{"compound": "BaN2Sn2", "space_group": "R-3m", "method": "vdW-DF2", "remark": "doubtful: it relaxed to a cell whose proportions differ from the given one's by over 8%", "elastic constant C13 [GPa]": 16.44, "elastic constant C33 [GPa]": 25.10, "elastic constant C44 [GPa]": 12.61, "Poisson's ratio (Hill)": 0.299}
{"compound": "CuTiZn", "space_group": "P4mm", "method": "PBEsol+DMFT", "calculated band gap [eV]": 0.00}